Computed values

* bilayer of HfSSe (Se-Hf-S from the bottom) on HfSSe (S-Hf-Se from the bottom) midway between AbC AbC and AbC BcA stacking, registry given bottom first, anions in caps: optB86b-vdW (remark: not checked against measurements; sensitive to the choice of valence shells) energy difference ΔE from the AbC AbC configuration 28.80 meV per unit cell, distance from the top atomic plane of the lower layer to the bottom atomic plane of the upper layer 3.212 Å